With r²SCAN+rVV10, we obtain for C4H3N3O4 (No. 14) a mean Bader basin volume (C) of 6.8 Å³, a mean Bader basin volume (H) of 2.9 Å³, a mean Bader basin volume (O) of 16.2 Å³ and a mean Bader basin volume (N) of 11.1 Å³.

With r²SCAN+U+rVV10, we obtain for Tl4CoBr6 (Cc) a mean Bader basin volume (Tl) of 32.5 Å³, a mean Bader basin volume (Co) of 13.7 Å³ and a mean Bader basin volume (Br) of 37.8 Å³.

With r²SCAN+rVV10, we obtain for C13H12Br2N2OZn (No. 2) a mean Bader basin volume (N) of 11.6 Å³, a mean Bader basin volume (H) of 6.6 Å³, a mean Bader basin volume (Zn) of 13.0 Å³, a mean Bader basin volume (C) of 10.5 Å³, a mean Bader basin volume (O) of 15.4 Å³ and a mean Bader basin volume (Br) of 41.7 Å³.

With DFT (r2SCAN), we obtain for CsVO2(SeO3) (No. 4) a mean Bader basin volume (Cs) of 37.0 Å³, a mean Bader basin volume (V) of 7.4 Å³, a mean Bader basin volume (Se) of 15.7 Å³ and a mean Bader basin volume (O) of 17.1 Å³.

With r²SCAN+rVV10, we obtain for C5H5N3O (No. 14) a mean Bader basin volume (C) of 8.2 Å³, a mean Bader basin volume (H) of 4.6 Å³, a mean Bader basin volume (O) of 15.8 Å³ and a mean Bader basin volume (N) of 15.7 Å³.

With r²SCAN+rVV10, we obtain for K2AgCaBr5 (Cmc21) a mean Bader basin volume (K) of 21.6 Å³, a mean Bader basin volume (Ag) of 23.3 Å³, a mean Bader basin volume (Ca) of 13.9 Å³ and a mean Bader basin volume (Br) of 38.9 Å³.

Calculations on Sr3V(BO3)3 (R-3) with r²SCAN+U yield a mean Bader basin volume (Sr) of 16.1 Å³, a mean Bader basin volume (V) of 8.0 Å³, a mean Bader basin volume (B) of 1.5 Å³ and a mean Bader basin volume (O) of 14.2 Å³.

Calculations on Y3Ni4Al2 (C2/m) with DFT (r2SCAN) yield a mean Bader basin volume (Y) of 16.3 Å³, a mean Bader basin volume (Ni) of 21.9 Å³ and a mean Bader basin volume (Al) of 12.4 Å³.